Computed values

[LDA] CaCdGe (space group P4/nmm): density of states within about 0.2 eV of the Fermi level = 0.223 states/eV per atom
[GGA-PBEsol] CaZn2P (space group Cm, #8), on the lattice of CaAu2P: density of states within about 0.2 eV of the Fermi level = 0.400 states/eV per atom, mean Fermi velocity = 5.219 10⁵ m/s, Drude plasma energy (mean over directions) = 3.979 eV, resistivity times mean free path, ρλ (mean over directions) = 18.52 10⁻¹⁶ Ω m²
[r2SCAN+D3(BJ)] LiTeF6 (space group Fm-3m, #225): density of states within about 0.2 eV of the Fermi level = 0.430 states/eV per atom
[r2SCAN-L] AgCuAl (space group P-3m1): density of states within about 0.2 eV of the Fermi level = 0.224 states/eV per atom
[mBEEF] HfAuCuIn (space group F-43m, #216), on the lattice of HfPdCuIn: density of states within about 0.2 eV of the Fermi level = 0.305 states/eV per atom, mean Fermi velocity = 7.534 10⁵ m/s
[r²SCAN] BaScAu2 (space group P4/mmm, #123): density of states within about 0.2 eV of the Fermi level = 0.856 states/eV per atom, mean Fermi velocity = 4.113 10⁵ m/s, Drude plasma energy (mean over directions) = 4.227 eV, Drude plasma energy (in the basal plane) = 4.297 eV, Drude plasma energy (along c) = 4.084 eV, resistivity times mean free path, ρλ (mean over directions) = 11.76 10⁻¹⁶ Ω m²
[v2-sregTM] La2SnTe (space group R-3m, #166): density of states within about 0.2 eV of the Fermi level = 0.320 states/eV per atom, mean Fermi velocity = 3.658 10⁵ m/s
[r2SCAN+D3(BJ)-ATM] YTiInAl (space group P4mm, #99), on the lattice of YScInAl: density of states within about 0.2 eV of the Fermi level = 0.513 states/eV per atom, mean Fermi velocity = 3.551 10⁵ m/s, spin polarisation near the Fermi level = 9.91 %, largest spin moment on one atom = 1.205 μB
[revTPSS] ZnY2 (space group P4/mmm, #123): density of states within about 0.2 eV of the Fermi level = 1.221 states/eV per atom
[GGA-PBEsol] Ti2GaP (space group Cmcm, #63): density of states within about 0.2 eV of the Fermi level = 0.542 states/eV per atom, shear modulus (Hill average) = 61.88 GPa, Young's modulus (Hill average) = 160.7 GPa, Poisson's ratio (Hill average) = 0.298, longitudinal speed of sound in a polycrystal = 6.404 km/s, transverse speed of sound in a polycrystal = 3.434 km/s
[LAK] PbMg2ZnSeTe3 (space group Amm2, #38), on the lattice of HgMg2ZnSeTe3: density of states within about 0.2 eV of the Fermi level = 0.122 states/eV per atom
[HSE06] Sc2BiO2 (space group I4/mmm): density of states within about 0.2 eV of the Fermi level = 0.091 states/eV per atom
[GGA-PBEsol] MgZn5 (space group R32, #155): density of states within about 0.2 eV of the Fermi level = 0.232 states/eV per atom, Drude plasma energy (mean over directions) = 7.590 eV, Drude plasma energy (in the basal plane) = 6.509 eV, Drude plasma energy (along c) = 9.386 eV, resistivity times mean free path, ρλ (mean over directions) = 10.68 10⁻¹⁶ Ω m², resistivity times mean free path, ρλ (in the basal plane) = 13.37 10⁻¹⁶ Ω m²
[LDA] MoTaS2Se2 (space group P-6m2, #187): density of states within about 0.2 eV of the Fermi level = 0.508 states/eV per atom
[rev-vdW-DF2] Nb3Si5As (space group C2): density of states within about 0.2 eV of the Fermi level = 0.318 states/eV per atom
[GGA-PBEsol] Y2ZnGa3Al4 (space group P-4m2): density of states within about 0.2 eV of the Fermi level = 0.429 states/eV per atom
[rev-vdW-DF2] In2Ga2TiN5 (space group R3m, #160), on the lattice of In2Ga2AlN5: density of states within about 0.2 eV of the Fermi level = 0.266 states/eV per atom, spin polarisation near the Fermi level = -12.61 %, largest spin moment on one atom = 0.388 μB
[r²SCAN] YScAg2 (space group P4/mmm, #123), on the lattice of YScCu2: density of states within about 0.2 eV of the Fermi level = 0.650 states/eV per atom, mean Fermi velocity = 4.689 10⁵ m/s, Drude plasma energy (mean over directions) = 5.125 eV, Drude plasma energy (in the basal plane) = 5.387 eV, Drude plasma energy (along c) = 4.556 eV, resistivity times mean free path, ρλ (mean over directions) = 10.99 10⁻¹⁶ Ω m²
[rev-vdW-DF2] Heusler Ru2MnGa (space group Fm-3m, #225) (remark: not the ground state): density of states within about 0.2 eV of the Fermi level = 0.352 states/eV per atom, mean Fermi velocity = 3.373 10⁵ m/s, spin polarisation near the Fermi level = 62.15 %, largest spin moment on one atom = 2.472 μB
[r2SCAN+SOC] half-Heusler MgPtSn: density of states within about 0.2 eV of the Fermi level = 0.419 states/eV per atom, mean Fermi velocity = 9.521 10⁵ m/s
[HISS] In5PAs2Sb2 (space group C2/m, #12), +4.5% shear strain between [001] and [010]: density of states within about 0.2 eV of the Fermi level = 0.338 states/eV per atom, energy relative to the unstrained cell = 3.863 meV/atom, shear stress = 1.127 GPa
[LDA] Zr3SiC (space group Pm-3m, #221): density of states within about 0.2 eV of the Fermi level = 0.736 states/eV per atom
[r2SCAN+rVV10] Co7Ga (space group Fm-3m): density of states within about 0.2 eV of the Fermi level = 0.745 states/eV per atom, spin polarisation near the Fermi level = -67.29 %, largest spin moment on one atom = 1.915 μB
[r2SCAN+SOC] Sc3AgZn3Si2 (space group P-62m, #189): density of states within about 0.2 eV of the Fermi level = 0.236 states/eV per atom